First-principles data

## Bi2Si2O7 [C2/m]
HSE06, on the structure from r2SCAN, of the electrons alone, at long wavelengths results
refractive index in HSE06: 1.953
birefringence in HSE06: 0.139

## TlSbTe2 [R-3m]
r2SCAN+rVV10 results
shear modulus: 22 GPa
Young's modulus: 54 GPa

## SrLuCuS3 [Cmcm]
TASK results
calculated excess of the least direct gap over the band gap in TASK: 0.16 eV

## Ta2NbIr [Fm-3m], (1 1 0)-oriented surface
r2SCAN results
adsorption energy of whole H2O in r2SCAN: -0.83 eV

## Ca2MgTeO6 [P21/c]
r2SCAN+rVV10 results
density: 4.71 g/cm³
energy above competing phases: -33 meV/atom
cohesive energy: 5.20 eV/atom

## Hf4NbN4 [I4/m], (310) surface
r2SCAN results
remark: on (310), N next to Hf, H to Hf and Nb
barrier to splitting adsorbed NH3 in r2SCAN: 0.70 eV
transition-state energy for splitting NH3 in r2SCAN: -0.279 eV

## SnTe2 (tin ditelluride) [P-3m1], (01-11)-oriented surface
vdW-DF3-opt2 results
surface energy: 0.38 J/m2

## La2Mn6Rh7RuO24 [R-3]
HSE06 results
calculated band gap: 2.07 eV

## MgGa2SnN4 [Pc]
r2SCAN+rVV10 results
density: 5.63 g/cm³
cohesive energy: 4.44 eV/atom

## Bi2InSe4 [R-3m]
optB88-vdW results
formation energy: -0.39 eV/atom

## HfSnO4 [Cmmm]
r2SCAN results
density: 8.09 g/cm³
energy above competing phases: 28 meV/atom
cohesive energy: 6.30 eV/atom

## Cd2Zn2TeSe3 [C2]
HSE06 results
calculated least direct gap: 1.78 eV

## Zr5Sb3 [P63/mcm], (10-10) surface
r2SCAN results
surface energy: 1.21 J/m2

## Zr2PTe2 [R-3m], (0001)-oriented surface
r2SCAN+D4 results
surface energy: 0.14 J/m2

## Cu2MnTe2 [F-43m]
r2SCAN+rVV10 results
largest atomic moment: 4.23 μB
magnetisation: 0.00 T
lead of parallel spins over the best other order: -46 meV per magnetic atom

## K2Pd3Te4 [Fmmm]
r2SCAN+rVV10 results
formation energy: -0.68 eV/atom

## Gd2MgPtO6 [P21/c]
HSE06 results
calculated least direct gap: 3.91 eV
calculated band gap with spin-orbit coupling: 3.83 eV

## LiSmO2 [P21/c], neutral O vacancy (V_O), oxygen-rich environment
r2SCAN results
formation energy: 6.94 eV

## Sc3AlC4 [Immm]
r2SCAN results
volume: 11.6 Å³/atom

## Ag3In2 [P-3m1], (11-20) surface
RPA, on RPBE's structures results
remark: relaxed again to a volume 9% larger than its try's
adsorption energy of OH in the RPA: 0.03 eV

## rhombohedral bismuth selenide
r2SCAN+rVV10 results
formation energy: -0.43 eV/atom
observed: formation enthalpy = -33.5 kcal/mol (298 K, high-temperature calorimetry)

## ScTaO4 (scandium tantalate) [C2/c], (0 1 0)-oriented surface
r2SCAN results
semilocal electron affinity: 4.15 eV
semilocal ionisation energy: 8.41 eV

## Sc4C5 [Pbam], (2 0 1)-oriented surface
r2SCAN+rVV10 results
surface energy: 1.35 J/m2

## cubic BaFeO3 [Pm-3m], (100) surface, slab: large
r2SCAN results
adsorption energy of H by r2SCAN: -2.308 eV

## Bi2InS4 [R-3m]
r2SCAN+rVV10 results
shear modulus: 14 GPa
Young's modulus: 36 GPa

## Co9Si4B2 [I-42m], interstitial Cl
r2SCAN results
remark: with the framework broken
binding energy of one added Cl atom: -3.86 eV

## Ca2Pd2Bi [Immm]
r2SCAN+rVV10 results
elongation of the equilibrium shape: 1.05
flatness of the equilibrium shape: 1.081
mean surface energy of the equilibrium shape: 0.92 J/m²
formation energy of a 5 nm particle: -0.611 eV per atom
sphericity of the equilibrium shape: 0.93

## SrCaZr7O16 [R3]
r2SCAN0 results
calculated least direct gap: 7.01 eV
density: 5.47 g/cm³
energy above competing phases: 1 meV/atom

## Th2C [R-3m], (10-17)-oriented surface
vdW-DF3-opt2 results
work function: 3.15 eV

## Y2BiO2 [I4/mmm], (1 0 2)-oriented surface
r2SCAN+rVV10 results
work function: 3.66 eV

## Bi3SbTe6 [P21/m]
r2SCAN+rVV10 results
shear modulus: 8 GPa
Young's modulus: 22 GPa

## Li4Ag4Au [I4/mmm]
r2SCAN results
density: 7.76 g/cm³
energy above competing phases: 17 meV/atom
cohesive energy: 2.59 eV/atom
states at Fermi level: 0.26 per eV per atom